Simulation summary

formula  space group  system  theory  result
TiTa3C2  P3m1  -  SevenNet-0 (machine-learned potential)  wavenumber of the lowest-lying optical phonon at the Brillouin zone centre (negative if imaginary) 50.94 cm-1
PtAg3  Pm-3m  (111) plane strained biaxially by -1%  EAM (force field)  average volume per atom 16 A^3/atom
SbRh3  Pm-3m  (001) plane strained biaxially by -2.4%  PET-OMat-S (machine-learned potential)  wavenumber of the lowest-lying optical phonon at the Brillouin zone centre (negative if imaginary) 112.9 cm-1
B7P2As3Sb2  R3m  -  PET-MAD-S 1.6 (machine-learned potential)  wavenumber of the lowest-lying optical phonon at the Brillouin zone centre (negative if imaginary) 63.77 cm-1